{"compound": "SrPdRuGe₂", "space_group": "I4̄m2", "method": "rMS-RPBEl", "remark": "doubtful: it includes the strain energy of another functional's geometry", "ΔHf [eV atom⁻¹]": -0.62}
{"compound": "BaInSb", "space_group": "Pnma", "method": "PET-OMAD-S (machine-learned potential)", "ΔHf [eV atom⁻¹]": -0.73}
{"compound": "Au₄Ag₇Sb", "space_group": "C2/m", "method": "DFT-r2SCAN", "ΔHf [eV atom⁻¹]": -0.03}
{"compound": "Na₂Li₂SrP₂", "space_group": "R3̄m", "method": "SevenNet-l3i5 (machine-learned potential)", "ΔHf [eV atom⁻¹]": -0.68}
{"compound": "Ba₃SrAg₄As₂Sb₂", "space_group": "Cm", "method": "DFT-PBEsol", "ΔHf [eV atom⁻¹]": -0.78}
{"compound": "TiRh₄ZnInGa", "space_group": "I4̄m2", "method": "SG4", "remark": "doubtful: it includes the strain energy of another functional's geometry", "ΔHf [eV atom⁻¹]": -0.66}
{"compound": "MnRe₃Al₂", "space_group": "Amm2", "method": "SOGGA", "ΔHf [eV atom⁻¹]": -0.23}
{"compound": "In₃Al₂Sb₅", "space_group": "R3m", "method": "DFT-PBEsol", "ΔHf [eV atom⁻¹]": -0.08}
{"compound": "CaHgI₂", "space_group": "R3̄m", "method": "r2SCAN+SOC", "remark": "doubtful: it includes the strain energy of another functional's geometry", "ΔHf [eV atom⁻¹]": -1.41}
{"compound": "SrMg₂V₂O₈", "space_group": "R3m", "method": "WC", "remark": "doubtful: it includes the strain energy of another functional's geometry", "ΔHf [eV atom⁻¹]": -2.54}
{"compound": "PtCu₂Al", "space_group": "C2/m", "method": "PET-OMat-S (machine-learned potential)", "ΔHf [eV atom⁻¹]": -0.43}
{"compound": "Y₅SiSe₅", "space_group": "C2/m", "method": "DFT-HSE06", "remark": "doubtful: it includes the strain energy of another functional's geometry", "ΔHf [eV atom⁻¹]": -1.95}
{"compound": "Sr6AlGa3As8", "space_group": "P1", "method": "DFT-r2SCAN", "ΔHf [eV atom⁻¹]": -1.09}
{"compound": "Ga₄BP₄Sb", "space_group": "R3m", "method": "DFT (LDA)", "remark": "doubtful: it includes the strain energy of another functional's geometry", "ΔHf [eV atom⁻¹]": -0.11}
{"compound": "Pt5Al", "space_group": "Cmmm", "method": "DFT-PBEsol", "ΔHf [eV atom⁻¹]": -0.47}
{"compound": "KSn₂S₄", "space_group": "Cm", "method": "DFT-HSE06", "ΔHf [eV atom⁻¹]": -0.69}
{"compound": "NiCo", "space_group": "P2/m", "method": "BEEF-vdW", "remark": "doubtful: it includes the strain energy of another functional's geometry", "ΔHf [eV atom⁻¹]": 0.01}
{"compound": "ZrMnIn₃", "space_group": "P2/m", "method": "DFT-HSE06", "remark": "not the ground state", "ΔHf [eV atom⁻¹]": -0.19}
{"compound": "BaPt₂AsSb", "space_group": "P2₁/m", "method": "MACE-MPA-0 (machine-learned potential)", "ΔHf [eV atom⁻¹]": -0.83}
{"compound": "Sc₅ZrAu₄", "space_group": "P4/mmm", "method": "SOGGA", "remark": "doubtful: it includes the strain energy of another functional's geometry", "ΔHf [eV atom⁻¹]": -0.62}
{"compound": "SrCaMg4Ag2", "space_group": "Pmm2", "method": "DFT-HSE06", "remark": "doubtful: it includes the strain energy of another functional's geometry", "ΔHf [eV atom⁻¹]": -0.15}
{"compound": "In₅AsP₃Sb", "space_group": "P1", "method": "DFT-r2SCAN", "ΔHf [eV atom⁻¹]": -0.33}
{"compound": "Hf₃Zr₃CoSb₂", "space_group": "P6̄2m", "method": "DFT-PBEsol", "ΔHf [eV atom⁻¹]": -0.62}
{"compound": "In₆Al₃GaP₁₀", "space_group": "Pm", "method": "DFT-PBEsol", "ΔHf [eV atom⁻¹]": -0.30}